First-principles data

Within GFN1-xTB (tight binding), zinc-blende CuCl (+2% strain along the [001] axis, no transverse cell relaxation) is found to have an E(ε) − E(0) of 1.790 meV/atom and a σ (uniaxial, tension positive) of 1.359 GPa. Within MACE-MPA-0 (machine-learned potential), orthorhombic ordered Si₀.₁₂₅Ge₀.₈₇₅ [Pmm2] (+1% biaxial strain parallel to (001), zero out-of-plane strain) is found to have an E(ε) − E(0) of 2.694 meV/atom and an average in-plane stress (tensile positive) of 1.813 GPa. Within LDA+U, rhombohedral Li₂NiMn₃O₈ [R3̄m] (+1% biaxial strain parallel to (0001), zero out-of-plane strain) (remark: not the ground state; doubtful: it includes the strain energy of another functional's geometry) is found to have an E(ε) − E(0) of 9.325 meV/atom. Within PET-OMat-S (machine-learned potential), body-centered cubic W (+2% biaxial strain parallel to (001), zero out-of-plane strain) is found to have an E(ε) − E(0) of 26.15 meV/atom and an average in-plane stress (tensile positive) of 12.38 GPa. Within PET-OMAD-S (machine-learned potential), monoclinic ordered Cd₀.₇₅Zn₀.₂₅Te [Cm] ((001)-plane biaxial strain: -3%) is found to have an E(ε) − E(0) of 10.92 meV/atom and an average in-plane stress (tensile positive) of -1.817 GPa. WSTe [P-6m2] (-1.2% biaxial strain in the (0001) plane) was studied in PBE+D3(BJ), where its E(ε) − E(0) equals 4.809 meV/atom and its average in-plane stress (tensile positive) equals -3.035 GPa. orthorhombic TiNbVN₃ [Imm2] (+3% uniaxial deformation along [100]) was studied in r²SCAN+rVV10 (remark: doubtful), where its E(ε) − E(0) equals 7.459 meV/atom and its σ (uniaxial, tension positive) equals 9.292 GPa. Within LDA, monoclinic Sn₂OF₂ [C2/m] ((001)-plane biaxial strain: +1%) is found to have an E(ε) − E(0) of 0.471 meV/atom and an average in-plane stress (tensile positive) of 0.538 GPa. Within PBEsol, monoclinic SrLa₂P₂Cl₂ [Cc] ((001)-plane biaxial strain: +1%) is found to have an E(ε) − E(0) of 0.779 meV/atom and an average in-plane stress (tensile positive) of 0.550 GPa. tetragonal HfO₂ [P4₂/nmc] (+1% uniaxial deformation along [001]) was studied in PET-OMat-S (machine-learned potential), where its E(ε) − E(0) equals 0.916 meV/atom and its σ (uniaxial, tension positive) equals 2.512 GPa. An isolated sheet of ordered GeAs₀.₅P₀.₅ (strained +1.5% along both in-plane axes) was studied in PBE, where its E(ε) − E(0) equals 3.966 meV/atom and its mean in-plane 2D stress (positive = tensile) equals 1.226 N/m. Within Stillinger-Weber (force field), orthorhombic ordered ZnS₀.₂₅Se₀.₅Te₀.₂₅ [Pmm2] (-2% uniaxial deformation along [100]) is found to have an E(ε) − E(0) of 3.024 meV/atom and a σ (uniaxial, tension positive) of -2.018 GPa. Within PET-OMAD-S (machine-learned potential), Ta2Nb4AsP5 [Imm2] (+1.5% biaxial strain in the (001) plane, other dimensions held) is found to have an E(ε) − E(0) of 9.916 meV/atom and an average in-plane stress (tensile positive) of 6.428 GPa. forsterite (Mg2SiO4) [Pnma] (-1.5% uniaxial strain along [100]) was studied in rigid-ion Morse (force field), where its E(ε) − E(0) equals 1.087 meV/atom and its σ (uniaxial, tension positive) equals -2.231 GPa. Within r2SCAN, HgTe [P3221] (+2.25% biaxial strain in the (0001) plane) is found to have an E(ε) − E(0) of 2.067 meV/atom and an average in-plane stress (tensile positive) of 0.413 GPa. cubic In₄P₃N [P4̄3m] ((001)-plane biaxial strain: -1.6%) was studied in MACE-MPA-0 (machine-learned potential), where its E(ε) − E(0) equals 3.735 meV/atom and its average in-plane stress (tensile positive) equals -1.549 GPa. orthorhombic Ga₄As₃Bi [Pmm2] ((001)-plane biaxial strain: -0.75%) was studied in GFN1-xTB (tight binding), where its E(ε) − E(0) equals 0.690 meV/atom and its average in-plane stress (tensile positive) equals -0.524 GPa. monoclinic Ca₂FeSbO₆ [P2₁/m] ((100)-plane biaxial strain: +1.5%) was studied in MACE-MPA-0 (machine-learned potential) (remark: not the ground state), where its E(ε) − E(0) equals 4.545 meV/atom and its average in-plane stress (tensile positive) equals 3.912 GPa. Cs2RuCl6 [Fm-3m] (+0.75% uniaxial strain along [001]) was studied in CHGNet 0.3.0 (machine-learned potential), where its E(ε) − E(0) equals 0.044 meV/atom and its σ (uniaxial, tension positive) equals 0.050 GPa. rhombohedral ordered ZnS₀.₆Se₀.₄ [R3m] (+2.4% uniaxial deformation along [11̄00]) was studied in PET-OMat-S (machine-learned potential), where its E(ε) − E(0) equals 3.210 meV/atom and its σ (uniaxial, tension positive) equals 1.979 GPa. Within PBEsol, monoclinic KNaTiO₃ [C2/c] (+3% uniaxial deformation along [010]) is found to have an E(ε) − E(0) of 2.994 meV/atom and a σ (uniaxial, tension positive) of 2.362 GPa. Within non-SCC DFTB (tight binding), SiO2 [P6222] (-1.2% biaxial strain in the (10-10) plane) is found to have an E(ε) − E(0) of 2.538 meV/atom and an average in-plane stress (tensile positive) of -2.614 GPa. Within PET-OMat-S+D3(BJ) (machine-learned potential), LiNbO3-type ZnGeO3 [R3c] (+2% biaxial strain in the (10-10) plane) is found to have an E(ε) − E(0) of 8.011 meV/atom and an average in-plane stress (tensile positive) of 6.429 GPa. rhombohedral ScGaAl₂O₆ [R3] ((0001)-plane biaxial strain: +1.5%) was studied in PBE, where its E(ε) − E(0) equals 5.749 meV/atom and its average in-plane stress (tensile positive) equals 6.407 GPa.